* solid In2(C2H7N2)2(Me)4 (C2H7N2 has SMILES CN(C)[NH-]), molecular crystal, space group P-1, 1 formula unit per primitive cell, hypothetical packing copied from the Ga analogue: rev-vdW-DF2 (remark: the real compound may be bridged, and far less volatile) d_avg(In–C) 2.176 Å, d_avg(In–N) 2.259 Å, closest approach of carbon and hydrogen atoms in different molecules 2.84 Å, closest intermolecular C···C contact 3.46 Å, closest intermolecular H···H contact 2.34 Å, closest approach of indium and carbon atoms in different molecules 4.35 Å
* solid In2(tmeda)(Me)6, hypothetical P21/c molecular crystal with 2 formula units in the primitive cell, packing taken from the Ga analog: rev-vdW-DF2 (remark: the real compound may be bridged, and far less volatile) d_avg(In–C) 2.202 Å, d_avg(In–N) 2.445 Å, closest approach of carbon and hydrogen atoms in different molecules 2.75 Å, closest intermolecular H···H contact 2.18 Å, closest intermolecular C···C contact 3.57 Å, closest approach of indium and carbon atoms in different molecules 4.07 Å